Calculated properties

Task: estimate the DFT-r2SCAN result for Ti4Ta2C5 (space group C2/m).
Answer: mean density of states in a window of roughly ±0.4 eV centred on E_F 0.314 states/eV per atom

Task: estimate the HLE17 result for Ti3S4Se2 (space group P3m1).
Answer: mean density of states in a window of roughly ±0.4 eV centred on E_F 0.304 states/eV per atom

Task: estimate the DFT-HSE06 result for Cd substituting for Ag in La3Pt7Ag2 (space group C2/m) (1 in 6) (remark: doubtful: the average over energy may be far from the value at the Fermi level itself, and can even change the other way).
Answer: mean density of states in a window of roughly ±0.4 eV centred on E_F 0.414 states/eV per atom

Task: estimate the HISS result for a neutral Ag vacancy (5-fold site) in SrAg4 (space group I4/mmm) (25-atom cell).
Answer: mean density of states in a window of roughly ±0.4 eV centred on E_F 0.294 states/eV per atom

Q: What does DFT-r2SCAN give for a neutral arsenic antisite on the magnesium site in Mg2Ir5B2As (space group No. 127) (periodic cell with 40 atoms)?
A: The mean density of states in a window of roughly ±0.4 eV centred on E_F is 0.272 states/eV per atom.

Q: What does HISS give for a neutral vacancy on the selenium sublattice (site 4 of 4) in WTiMo2Se8 (space group No. 44) (periodic cell with 24 atoms)?
A: The mean density of states in a window of roughly ±0.4 eV centred on E_F is 0.116 states/eV per atom.

Q: What does DFT-r2SCAN give for a neutral chromium antisite on the indium site in CrAu6In (space group No. 123) (periodic cell with 32 atoms) (remark: not the ground state)?
A: The mean density of states in a window of roughly ±0.4 eV centred on E_F is 0.361 states/eV per atom, the spin polarisation near the Fermi level is 3.61 %, the net spin magnetisation per cell is 21.72 μ_B and the largest atomic spin magnetic moment is 4.064 μ_B.

Task: estimate the DFT-HSE06 result for fluorine incorporated on the boron sublattice in hexagonal MgB2 (substitution level 1/48).
Answer: mean density of states in a window of roughly ±0.4 eV centred on E_F 0.139 states/eV per atom

Q: What does DFT-PBEsol give for lanthanum incorporated on the hafnium sublattice in Hf4Co7Ge6 (space group No. 229) (substitution level 1/8)?
A: The mean density of states in a window of roughly ±0.4 eV centred on E_F is 0.505 states/eV per atom.

Q: What does DFT-r2SCAN give for BaPtPd2 (space group No. 12)?
A: The mean density of states in a window of roughly ±0.4 eV centred on E_F is 0.571 states/eV per atom.

Task: estimate the DFT-r2SCAN result for BaSr2Ag6 (space group No. 191).
Answer: mean density of states in a window of roughly ±0.4 eV centred on E_F 0.389 states/eV per atom

Q: What does DFT-PBEsol give for NbW4AlN6 (space group P3m1)?
A: The mean density of states in a window of roughly ±0.4 eV centred on E_F is 0.596 states/eV per atom.

Q: What does DFT-r2SCAN give for CsCl-type PdAl?
A: The mean density of states in a window of roughly ±0.4 eV centred on E_F is 0.302 states/eV per atom.

Q: What does mBEEF give for In3Te2 (space group C2/m)?
A: The mean density of states in a window of roughly ±0.4 eV centred on E_F is 0.323 states/eV per atom.

Q: What does HISS give for bismuth incorporated on the rhodium sublattice in VRh3 (space group No. 221) (substitution level 1/24) (remark: doubtful: the average over energy may be far from the value at the Fermi level itself, and can even change the other way)?
A: The mean density of states in a window of roughly ±0.4 eV centred on E_F is 0.407 states/eV per atom.

Task: estimate the DFT-PBEsol result for a neutral vacancy on the selenium sublattice in Ag3SeF2 (space group No. 71) (periodic cell with 30 atoms).
Answer: mean density of states in a window of roughly ±0.4 eV centred on E_F 0.201 states/eV per atom

Q: What does AM05 give for cadmium incorporated on the iridium sublattice (12-fold site) in Ir3Si (space group No. 140) (Cd doping level: 4.17%)?
A: The mean density of states in a window of roughly ±0.4 eV centred on E_F is 0.539 states/eV per atom.

Task: estimate the DFT-PBEsol result for cadmium incorporated on the indium sublattice in InB3P2As2 (space group No. 38) (Cd doping level: 16.7%).
Answer: mean density of states in a window of roughly ±0.4 eV centred on E_F 0.081 states/eV per atom

Task: estimate the DFT-r2SCAN result for lead incorporated on the germanium sublattice (next to 6 Pd and 3 Sc) in ScPdGe (space group No. 157) (substitution level 1/9).
Answer: mean density of states in a window of roughly ±0.4 eV centred on E_F 0.504 states/eV per atom

Q: What does DFT-r2SCAN give for Sn substituting for Ge (site 1 of 2) in La8Ge5Te (space group I-4) (1 in 10)?
A: The mean density of states in a window of roughly ±0.4 eV centred on E_F is 0.697 states/eV per atom.

Q: What does DFT-PBEsol give for neutral interstitial palladium in La2IrPd3Ga4 (space group No. 115) (periodic cell with 30 atoms)?
A: The mean density of states in a window of roughly ±0.4 eV centred on E_F is 0.571 states/eV per atom.

Q: What does DFT-PBEsol give for Mg7InCu2Ga2 (space group No. 23) (short dopant–dopant distance)?
A: The mean density of states in a window of roughly ±0.4 eV centred on E_F is 0.364 states/eV per atom.

Task: estimate the OFR2 result for oxygen incorporated on the fluorine sublattice in cubic FeZrF6 (O doping level: 4.17%).
Answer: mean density of states in a window of roughly ±0.4 eV centred on E_F 0.175 states/eV per atom, spin polarisation near the Fermi level -100 %, net spin magnetisation per cell 17 μ_B and largest atomic spin magnetic moment 3.901 μ_B

Task: estimate the HSEsol result for a neutral vacancy on the sulfur sublattice in LaYPS (space group No. 160) (periodic cell with 52 atoms).
Answer: mean density of states in a window of roughly ±0.4 eV centred on E_F 0.291 states/eV per atom

Task: estimate the DFT-HSE06 result for a neutral vacancy on the niobium sublattice (13-fold site) in Nb5S2 (space group No. 2) (periodic cell with 28 atoms).
Answer: mean density of states in a window of roughly ±0.4 eV centred on E_F 0.513 states/eV per atom

Q: What does DFT-PBEsol give for WSn3S5Se3 (space group Cm)?
A: The mean density of states in a window of roughly ±0.4 eV centred on E_F is 0.409 states/eV per atom.

Task: estimate the DFT-PBEsol result for gold incorporated on the nickel sublattice in inverse spinel NiFe2O4 (space group No. 74) (substitution level 1/4) (remark: doubtful).
Answer: mean density of states in a window of roughly ±0.4 eV centred on E_F 0.647 states/eV per atom, spin polarisation near the Fermi level -71.49 % and largest atomic spin magnetic moment 3.303 μ_B

Q: What does DFT-r2SCAN give for Rh2Al2Ge (space group C2/m)?
A: The mean density of states in a window of roughly ±0.4 eV centred on E_F is 0.400 states/eV per atom.

Q: What does rSCAN give for a neutral vacancy on the aluminum sublattice (next to 8 Al, 3 Nb and 1 W) in NbWAl6 (space group No. 12) (periodic cell with 24 atoms)?
A: The mean density of states in a window of roughly ±0.4 eV centred on E_F is 0.206 states/eV per atom.

Q: What does vdW-DF2 give for boron incorporated on the carbon sublattice in FeAg3C6N6 (space group No. 162) (substitution level 1/12)?
A: The mean density of states in a window of roughly ±0.4 eV centred on E_F is 0.272 states/eV per atom, the spin polarisation near the Fermi level is -31.90 %, the net spin magnetisation per cell is 0.996 μ_B and the largest atomic spin magnetic moment is 0.653 μ_B.

Q: What does DFT-r2SCAN give for neutral carbon in an interstitial position in ScNi6P4 (space group No. 187) (periodic cell with 33 atoms)?
A: The mean density of states in a window of roughly ±0.4 eV centred on E_F is 0.431 states/eV per atom.

Q: What does DFT-PBEsol give for neutral interstitial tin in CaLaInSn (space group No. 216) (periodic cell with 32 atoms)?
A: The mean density of states in a window of roughly ±0.4 eV centred on E_F is 0.641 states/eV per atom.